Computed values

monoclinic ZrO2 [P21/c], Cl on O's site next to N on O's site, charge -1, spin 1/2, on the O site with 4 Zr at a mean 2.21 Å and the O site with 3 Zr at a mean 2.09 Å, about C1 symmetry, nucleus: Zr with 7 O at 2.04 to 2.31 Å, 3.27 Å from the atom with the most spin / hybrid DFT (HSE06) (remark: not checked against measurements) / quadrupole coupling eQVzz/h of ⁹¹Zr: -20.2 MHz / field-gradient asymmetry η: 0.61
HfZrO$_4$ [Pc], $\mathrm{Ta_{Hf}}$-$\mathrm{Ga_{Hf}}$ complex, polar orthorhombic phase, Hf and Zr in alternate (001) planes, charge -1, spin 1/2, about C1 symmetry, nucleus: Zr with 7 O at 2.08 to 2.29 Å, 3.39 Å from the atom with the most spin / hybrid DFT (HSE06) (remark: not checked against measurements) / quadrupole coupling eQVzz/h of ⁹¹Zr: 28.2 MHz / field-gradient asymmetry η: 0.48